- AgCuSnTe3 (P21/m, monoclinic): DFT (r2SCAN) near-Fermi-level density of states (DOS, window half-width ≈ 0.4 eV) 0.478 states/eV per atom
- MnIr3 (I4/mmm, tetragonal), neutral manganese vacancy defect (Vac_Mn), periodic cell with 32 atoms: DFT (PBEsol) near-Fermi-level density of states (DOS, window half-width ≈ 0.4 eV) 0.909 states/eV per atom, spin polarisation near the Fermi level 1.87 %, net magnetic moment of the simulation cell (spin only) 2.813 Bohr magnetons, max. atomic spin moment ms 2.519 Bohr magnetons
- NbWS4 (R3m), Se substituting for S (site 3 of 8), 1 in 24: rVV10 (remark: doubtful: it relaxed to a cell whose proportions differ from the given one's by over 8%) near-Fermi-level density of states (DOS, window half-width ≈ 0.4 eV) 0.377 states/eV per atom
- Mo12PtSi3 (Pmmm, orthorhombic), neutral interstitial carbon (C_i), periodic cell with 32 atoms: DFT (r2SCAN) near-Fermi-level density of states (DOS, window half-width ≈ 0.4 eV) 0.484 states/eV per atom
- niobium(IV) selenide (Cmcm, orthorhombic): DFT-LDA near-Fermi-level density of states (DOS, window half-width ≈ 0.4 eV) 0.768 states/eV per atom
- Ba3Pt7Ga2 (C2/m, monoclinic), gold at the platinum position (Au_Pt) (6-fold site), 1 in every 21 substituted: DFT (PBEsol) near-Fermi-level density of states (DOS, window half-width ≈ 0.4 eV) 0.387 states/eV per atom
- CuCoNiS4 (Imma, orthorhombic), neutral sulfur vacancy defect (Vac_S) (next to 2 Co, 1 Cu and 1 Ni), periodic cell with 28 atoms: DFT-LDA near-Fermi-level density of states (DOS, window half-width ≈ 0.4 eV) 0.493 states/eV per atom
- SrMg2InSn (I4mm): r2SCAN+SOC near-Fermi-level density of states (DOS, window half-width ≈ 0.4 eV) 0.250 states/eV per atom